Calculated properties

CaSn$_2$Te$_3$(11-20) surface (P-3m1), d$_{slab}$ = 11.1 Å / HSE06 / ionization energy 4.42 eV
Ta$_5$NbC$_6$ (P-3m1), v$_{Ta}$[0] (site 2 of 3), 48-atom cell, chemical potentials of the pure elements / HSE06 (remark: doubtful: it includes the strain energy of another functional's geometry) / formation energy E$_f$ 4.56 eV
AuAgTe4 (P2/c), Se substituting for Te (4-fold site), 12.5% Se / r2SCAN / computed electronic gap between occupied and empty levels 0.000 eV
VCu$_5$Al$_2$ (Pmmm), Va$_{Al}$[0] (site 2 of 2), 32 atoms/cell / r2SCAN+rVV10 / average DOS within approximately ±0.4 eV of the Fermi level 0.352 states/eV per atom / net magnetic moment of the simulation cell (spin only) 0.000 μ_B / highest spin moment of any atom 1.987 μ_B
layered perovskite Rb$_2$NiF$_4$, Fe$_{Ni}$, 1 in every 4 substituted / r2SCAN+rVV10 / net magnetic moment of the simulation cell (spin only) 2 μ_B / highest spin moment of any atom 3.499 μ_B
1T-titanium ditelluride, free-standing 2D crystal, 2 ML / LDA / average DOS within approximately ±0.2 eV of the Fermi level 0.489 states/eV per atom
Pt$_2$CuS$_4$ (P2/m), Pd$_{Cu}$, 1 in every 4 substituted / PBEsol / substitution energy E$_{sub}$ 0.41 eV
triclinic ordered KSbS0.5Te0.5Se (P1) / r2SCAN / mean atomic volume 34.5 Å3/atom
TaNb4Mn5 (P4/mmm), (101) surface, 5.9 Å film / r2SCAN / vacuum work function 3.87 eV
geikielite (MgTiO3) (R-3), Cd substituting for Ti, 25% Cd / PBEsol / net magnetic moment of the simulation cell (spin only) 2 μ_B / highest spin moment of any atom 0.435 μ_B
Sn$_4$Ge$_3$ (P1), v$_{Ge}$[0] (site 5 of 6), 28 atoms/cell / r2SCAN / average DOS within approximately ±0.4 eV of the Fermi level 0.246 states/eV per atom
Y$_3$Ir$_2$Ga$_9$ (C2/m) / HSE12s / average DOS within approximately ±0.4 eV of the Fermi level 0.206 states/eV per atom
rhombohedral LaGaO3 (R-3c), Ti substituting for Ga, 25% Ti / TASK / net magnetic moment of the simulation cell (spin only) 1 μ_B / highest spin moment of any atom 0.855 μ_B
Ta$_6$CuPd$_3$ (Amm2) / r2SCAN / mean atomic volume 16.5 Å3/atom
scandium digermanide(100) surface (Cmcm), d$_{slab}$ = 3.9 Å / PBEsol / vacuum work function 4.18 eV
VMo4 (R-3m) / PBEsol / average DOS within approximately ±0.2 eV of the Fermi level 0.521 states/eV per atom / Voigt–Reuss–Hill shear modulus 121.3 GPa / modulus of elasticity (Hill average) 316.0 GPa / second-order elastic constant C$_{11}$ 420.0 GPa / second-order elastic constant C$_{12}$ 179.7 GPa / second-order elastic constant C$_{13}$ 199.7 GPa
Fe$_4$Ni$_3$(11-20) surface (R3m), d$_{slab}$ = 4.9 Å / PET-OMat-S (machine-learned potential) / specific surface energy 2.36 J/m^2
V$_4$NiRh$_3$ (Amm2) / r2SCAN / average DOS within approximately ±0.4 eV of the Fermi level 0.924 states/eV per atom / E$_{mix}$ (ref. VRh and VNi, both Cmmm) 16.70 meV/atom
Rb$_2$Cu$_2$ZrS$_4$(010) surface (C2/m), d$_{slab}$ = 7.6 Å / r2SCAN / mean nearest-neighbor separation 2.494 angstrom / z$_{max}$ − z$_{min}$ of the slab's atomic positions 6.458 angstrom / closest atom–atom distance 2.212 angstrom
Hg$_2$MgZnSe$_4$ (I-4) / LDA (remark: doubtful: it includes the strain energy of another functional's geometry) / ΔE$_f$ -0.57 eV per atom
Rh$_4$Ni(110) surface (I4/m), d$_{slab}$ = 12.5 Å / PET-OMat-S (machine-learned potential) / specific surface energy 2.45 J/m^2
Ti$_2$MoFe(110) surface (P4/mmm), d$_{slab}$ = 4.3 Å / HSE06 (remark: doubtful: it includes the strain energy of another functional's geometry) / specific surface energy 2.64 J/m^2
LaZr$_2$Sn(001) surface (Cmcm), d$_{slab}$ = 8.8 Å / r2SCAN (remark: doubtful: it includes the strain energy of another functional's geometry) / specific surface energy 1.38 J/m^2
LiScAuAl(110) surface (F-43m), d$_{slab}$ = 4.5 Å / HSE06 / ionization energy 3.15 eV